Calculated properties

the Hf<sub>2</sub>TiIrO<sub>8</sub> (010) surface (Cmm2, No. 35) (10.1 Å slab) was studied in HSE06, where its electronic density of states near the Fermi level (within about 0.2 eV) equals 0.134 states/eV per atom, its DOS spin polarization near E<sub>F</sub> equals -100 % and its largest local spin magnetic moment μ<sub>spin</sub> equals 0.725 μ_B.

Within BEEF-vdW, S<sub>i</sub> (q = 0) in Zn<sub>7</sub>S<sub>5</sub>SeTe (R3m, No. 160) (42 atoms per supercell, pure elements as reference) (remark: doubtful: it includes the strain energy of another functional's geometry) is found to have a formation energy of 1.57 eV.

Within PBEsol, the (010) surface of ScBi2S4Cl (C2/m) (9.8 Å film) is found to have a surface energy per unit area of 0.69 J m-2.

Within HSE06, Va<sub>Zr</sub> (q = 0) (next to 12 Al, 3 Y and 1 Zr) in YZr<sub>3</sub>Al<sub>8</sub> (R3m, No. 160) (36-atom supercell) is found to have an electronic density of states near the Fermi level (within about 0.4 eV) of 0.250 states/eV per atom.

Within r2SCAN, the (001) surface plane of NiB (nickel monoboride) (Cmcm, No. 63) (8.9 Å slab) is found to have a workfunction of 5.21 eV.

Y<sub>Ca</sub> in Ca<sub>2</sub>RuIr<sub>3</sub>Si<sub>4</sub> (P-4m2, No. 115) (1 in every 8 substituted) was studied in r2SCAN+SOC, where its ΔE<sub>sub</sub> equals -0.92 eV.

Rh<sub>5</sub>Ge<sub>2</sub>Si (Pbam, No. 55) was studied in PET-OMat-S (machine-learned potential), where its atomic volume equals 14.2 Å3/atom.

The (100) surface of Ga3N2P (C2) (5.1 Å film) was studied in PBEsol, where its ionization potential (IP) equals 5.53 eV.

Sn substituting for Hf (10-fold site) in Hf3Te2 (I4/mmm) (1 in 15) was studied in r2SCAN+D3(BJ), where its ΔE<sub>sub</sub> equals 1.08 eV.

A slab model of the (11-20) surface of ScVB<sub>4</sub> (~8 Å thick) was studied in r2SCAN, where its electronic density of states near the Fermi level (within about 0.2 eV) equals 0.319 states/eV per atom.

Al substituting for Nb (site 3 of 3) in 4H-NbSe2 (P-6m2) (1 in 12) was studied in optPBE-vdW, where its electronic density of states near the Fermi level (within about 0.4 eV) equals 0.723 states/eV per atom.

Heusler MnCo<sub>2</sub>Ge was studied in PBEsol, where its electronic density of states near the Fermi level (within about 0.4 eV) equals 0.400 states/eV per atom, its DOS spin polarization near E<sub>F</sub> equals 62.66 % and its largest local spin magnetic moment μ<sub>spin</sub> equals 2.987 μ_B. As measured, MnCo2Ge (Fm-3m) has an ordered moment of 3.61 μB (for Mn, spin moment, neutron scattering).